Formula; Space group; Case; Theory; Remark; Result
La,Ti-codoped m-ZrO2 (P21/c), 6.25% La and 3.12% Ti per cation site, compensating V_O on 1.56% of O sites; -; zero external stress, random alloy modelled by one Zr29La2TiO63 SQS; r2SCAN+rVV10; -; "effective coordination of O atoms 3.3; mean bond length around O 2.141 Å"
diamond (carbon); -; Pt at an interstitial site; r2SCAN with HSE06 band edges; "a lower state may be missing; a charge may not be stable"; lowest stable charge state -2 e
amorphous In-Ga-Zn-O (In:Ga:Zn = 2:1:1); -; Zn atom (bonded to 5 O at 1.88 to 2.27 Å), undefected host, quenched structure no. 5; r2SCAN with semicore states; "such values missed their lab check; a learned potential made the glass"; ⁶⁷Zn quadrupole coupling constant (C_Q) -24.8 MHz
silicon; -; complex of Te on a lattice site and a lattice vacancy, charge -1, spin 1/2, about Cs symmetry, nucleus: Si with 4 Si at 2.36 to 2.39 Å, 4.05 Å from the atom with the most spin, mean of 2 alike; r2SCAN on HSE06 geometries; -; site spin magnetisation (Voronoi-cell integration) 0.032 electrons
4H-SiC (P63mc) with Ga on 2.78% of the C sites (1.3×10²¹ cm⁻³); -; periodic array of neutral dopants, site beside 4 Si (hexagonal), at the undoped r2SCAN lattice, site symmetry 3m, no spin-orbit coupling; TASK on r2SCAN geometries; "not checked against measurements; another form is close in energy, and other methods may prefer it; the valence band edge is ill-defined"; "calculated mean energy of the lowest minority-spin impurity band in the gap (above the valence band edge) 0.70 eV; calculated bottom of the lowest minority-spin impurity band in the gap (above the valence band edge) 0.56 eV; calculated top of the lowest minority-spin impurity band in the gap (above the valence band edge) 0.79 eV; fractional occupancy of the lowest in-gap impurity band in the minority spin channel 100 %; share on Ga of the lowest minority-spin impurity band in the gap 32 %; contribution from atoms neighbouring the Ga impurity to the lowest-lying minority-spin defect band in the gap 27 %"
Ru(C2H5)Cp adsorbed on Ru(0001); -; -; rev-vdW-DF2; this method missed its lab check; formation energy, ΔE_form, using solid Ru, CH4 gas and H2 gas as references 6.24 eV
isolated neutral Sc–Cu atom pair; -; lowest electronic state found, unrestricted calculation; scalar-relativistic MP2; "less sure, as one determinant describes the pair poorly; unlike r2SCAN's"; difference between the numbers of majority- and minority-spin electrons at 0.25 Å 0.00
AlSc; Pm-3m; Al self-interstitial; PBEsol; the same calculation in r2SCAN missed its lab check on diffusion in compounds; "Em 0.95 eV; sum of defect formation energy and migration barrier, stoichiometric crystal at 300 °C 4.17 eV; migration energy referenced to the lowest-energy metastable state on the migration path 0.95 eV"
t-phase Hf0.5Zr0.5O2 (space group P42/nmc) with 6.25 cation% Ce; -; coherent with the (111) plane of the polar phase at 0% biaxial strain, in its own most stable orientation, one SQS supercell (Hf15Zr15Ce2O64); HSE06 on r2SCAN+rVV10 geometries; not checked against measurements; calculated bandgap energy (counting any defect levels) 4.28 eV
the aqueous cleavage of the Zn-O bond of Zn(OH)(H2O)2-OSn(OH)3 (a cluster model of an oxide of In, Ga, Zn or Sn, such as IGZO or ITO) by HF2⁻; -; 3 further explicit waters, etchant at 1 mol/L, a path on which the metal first binds the new group; ωB97M-V/SMD//B3LYP-D4; "this method missed its lab check; includes the metal's uptake of water; the metal may hold too few waters; forms with a further bridge, which can be much lower, were left out"; "Gibbs free energy of the reactant complex relative to the separated reactants at 25 °C -92.0 kJ/mol; G_rel of the 1st TS (forming Zn–F bond, 25 °C, zero at separated reactants) -87.1 kJ/mol; G_rel of the 1st intermediate (intact bond, new metal-bound group other than H2O, T = 25 °C, referenced to separated reactants) -118.5 kJ/mol; Gibbs free energy of TS2 (Zn–F bond formation) relative to the separated reactants at 25 °C -102.4 kJ/mol; Gibbs energy of the 2nd intermediate with respect to the infinitely separated reactants at 25 °C (bond retained, new group other than water coordinated to the metal) -115.2 kJ/mol; TS3 free energy vs. free reactants (Zn-O bond rupture, 25 °C) -84.7 kJ/mol"
Si0.5Ge0.5(100)-(2×1), with one Cl on each dimer atom; -; -; PBEsol ΔSCF on r2SCAN+rVV10 geometries; one random arrangement of the alloy; Si 2p3/2 core-level binding energy of an interior atom about 6 Å below the surface (relative to vacuum, calibrated against one experimental peak) 105.36 eV
polar o-Hf0.5Zr0.5O2 with 6.25% of the cations replaced by Lu and 1.56% of the O sites left vacant as compensation; -; zero external stress, random alloy modelled by one Hf15Zr15Lu2O63 SQS; r2SCAN+rVV10; -; "V/N_cation 33.74 Å³; mean displacement of the anions along the polar axis from the cubic fluorite positions 0.272 Å"
C at an interstitial site near the interface between (1-100)-oriented 4H-SiC and its SiO2 overlayer; -; 0.9 Å into the 4H-SiC from interface 1, bonded to 3 C at charge +2, bonded to 3 C + 1 Si at charge -4, Fermi level at the VBM of 4H-SiC, against graphite; HISS; "one site in one model; includes a wider rearrangement of the stack; not checked against measurements"; formation energy, charge state +2 0.93 eV
near-interface Ge vacancy in SiO2/Si0.75Ge0.25(001) (Si0.75Ge0.25 pseudomorphic to Si); -; in the Si0.75Ge0.25, 6.3 Å away from interface 1, site bonded to 1 germanium and 3 silicon atoms; r2SCAN; "one site in one model; a nearby site is lower; a lower state of another sort isn't counted; not converged with the cell's size; the same calculation in HSE06 missed its lab check"; "effective correlation energy U_eff at charge state -1 0.36 eV; effective correlation energy U_eff at charge state -2 0.48 eV"
amorphous In-Ga-Zn-O (In:Ga:Zn = 2:2:1); -; O atom (bonded to 1 In, 1 Ga and 2 Zn at 1.88 to 2.24 Å), undefected host, quenched structure no. 5; LAK on r2SCAN geometries; "such values missed their lab check; a learned potential made the glass"; NQCC C_Q for ¹⁷O 3.98 MHz
low-density a-InGaZnO4 (ρ = 5.53 g/cm³); -; "O atom (bonded to 1 In and 2 Ga; 3.11 Å from the defect) at an O vacancy holding one H (charge -1; as H on metal; the missing O was bonded to 1 In and 2 Ga; nearest metals Ga at 1.6 Å, In at 2.3 Å, Ga at 2.6 Å, Zn at 3.5 Å and Ga at 3.5 Å)"; r2SCAN; "not checked against measurements; a learned potential made the glass; metals trap two of the electrons, and in HSE06 such forms are almost never as stable as charge +1; includes a lasting rearrangement of the glass; without the cell's charged background, about 0.2 eV higher per unit of positive charge; with the core hole its sign may differ"; "initial-state O 1s core-level shift (CLS) from the mean O binding energy in the defect-free film 0.08 eV; initial-state O 1s core-level binding energy shift relative to the same atom in the defect-free structure 0.01 eV"